First-principles data

Within B2GP-PLYP-D3(BJ)//ωB97X-D3(BJ), the gas-phase ion-pair formation e⁻ + RuCp(CO)2 → RuCp(CO)⁻ + CO⁺ + e⁻ (remark: not checked against measurements) is found to have a thermochemical onset at 0 K of 15.14 eV.

Within B3LYP-D4/C-PCM, the fifth transition state in the aqueous cleavage of the Si-N bond of Si(OSiH3)2(NH2)-NHSiH3 (a cluster model of silicon oxynitride) by water (helped by H3PO4) (3 further explicit waters, etchant at 1 mol/L, associative path; at this point: Si-O breaks) is found to have a distance between the central Si and the leaving N of 1.946 Å and an imaginary frequency magnitude of 68 1/cm.

Within r2SCAN+rVV10, the reaction MoO2Cl2 → MoO2Cl2* (in which the surface's O-Si bond parts) at a full inhibitor layer of aniline (bound by aniline → C6H6N* + H*; 1.4 per nm²) on dried non-crystalline SiO₂ featuring exposed, strained Si sites and free OH groups at an areal density of 1.4 nm⁻² (1.45 nm² cell) (remark: not checked against measurements; one patch of a glass that a learned potential made; the slab has a lower form) is found to have an apparent activation energy relative to the separated reactants of -0.03 eV, a transition-state energy relative to the adsorbed state of 0.76 eV and a reaction energy before product desorption, relative to the separated reactants of -1.20 eV.

a polar tetragonal (P4mm) KNbO₃(001) slab between the (001) faces of two short-circuited palladium electrodes (17 cation planes thick, ending in KO, fcc Pd strained to fit the film, abrupt single-domain model) was studied in TASK on r2SCAN+rVV10 geometries (remark: the same calculation in HSE06 missed its lab check), where its φBn at the interface where P points from the electrode into the film equals 1.85 eV, its EC − EF at the interface that the polarisation points towards equals 0.99 eV, its p-type SBH (polarization away from the interface) equals 0.59 eV and its EF − EV at the interface that the polarisation points towards equals 1.45 eV.